Simulation summary

- rhombohedral BiIn₂GaO₆ (#146): PBE ΔHf -1.47 eV atom⁻¹
- orthorhombic MgSO₄ (#63): r2SCAN+rVV10 (remark: doubtful: it includes the strain energy of another functional's geometry) ΔHf -2.21 eV atom⁻¹; vs measured: formation enthalpy -1284.9 kJ/mol (298 K)
- cubic AgIn (#227): LDA ΔHf 0.10 eV atom⁻¹
- Ga5P3As2 (R3m): PBEsol ΔHf -0.36 eV atom⁻¹
- trigonal CoPd₃Ni₂Si₃ (#156): MACE-MPA-0 (machine-learned potential) ΔHf -0.27 eV atom⁻¹
- B2NP (R3m): TPSS (remark: doubtful: it includes the strain energy of another functional's geometry) ΔHf -0.25 eV atom⁻¹
- trigonal NaLiCu₂Te₂ (#164): PET-OMAD-S (machine-learned potential) ΔHf -0.48 eV atom⁻¹
- cubic LiWO₃ (#221): PBE ΔHf -2.13 eV atom⁻¹